{"compound": "MgNi6Si6", "space_group": "P6/mmm", "system": "r2SCAN structure", "method": "HSE06 + Boltzmann transport with a constant mean free path", "remark": "not checked against measurements", "transverse orbital magnetoresistance Δρ/ρ (averaged over three axes, with field times mean free path at 100 T nm) [%]": 2.0, "transverse orbital magnetoresistance Δρ/ρ (averaged over three axes, with field times mean free path at 1000 T nm) [%]": 49, "longitudinal orbital magnetoresistance Δρ/ρ (averaged over three axes, with field times mean free path at 100 T nm) [%]": 1.1, "longitudinal orbital magnetoresistance Δρ/ρ (averaged over three axes, with field times mean free path at 1000 T nm) [%]": 19}
{"compound": "ScOsGe", "space_group": "P-62m", "system": "r2SCAN structure", "method": "r²SCAN + SOC + Boltzmann transport with a constant mean free path", "remark": "not checked against measurements", "transverse orbital magnetoresistance Δρ/ρ (averaged over three axes, with field times mean free path at 100 T nm) [%]": 1.0, "transverse orbital magnetoresistance Δρ/ρ (averaged over three axes, with field times mean free path at 1000 T nm) [%]": 46, "longitudinal orbital magnetoresistance Δρ/ρ (averaged over three axes, with field times mean free path at 100 T nm) [%]": 0.60, "longitudinal orbital magnetoresistance Δρ/ρ (averaged over three axes, with field times mean free path at 1000 T nm) [%]": 23}
{"compound": "RhSn", "space_group": "P213", "system": "r2SCAN structure", "method": "LAK + Boltzmann transport with a constant mean free path", "remark": "not checked against measurements", "transverse orbital magnetoresistance Δρ/ρ (averaged over three axes, with field times mean free path at 100 T nm) [%]": 2.3, "transverse orbital magnetoresistance Δρ/ρ (averaged over three axes, with field times mean free path at 1000 T nm) [%]": 110, "longitudinal orbital magnetoresistance Δρ/ρ (averaged over three axes, with field times mean free path at 100 T nm) [%]": 0.51, "longitudinal orbital magnetoresistance Δρ/ρ (averaged over three axes, with field times mean free path at 1000 T nm) [%]": 11}
{"compound": "BaCu2As2", "space_group": "I4/mmm", "system": "r2SCAN structure", "method": "r²SCAN + Boltzmann transport with a constant mean free path", "remark": "not checked against measurements", "transverse orbital magnetoresistance Δρ/ρ (averaged over three axes, with field times mean free path at 100 T nm) [%]": 1.4, "transverse orbital magnetoresistance Δρ/ρ (averaged over three axes, with field times mean free path at 1000 T nm) [%]": 36, "longitudinal orbital magnetoresistance Δρ/ρ (averaged over three axes, with field times mean free path at 100 T nm) [%]": 0.52, "longitudinal orbital magnetoresistance Δρ/ρ (averaged over three axes, with field times mean free path at 1000 T nm) [%]": 9.7}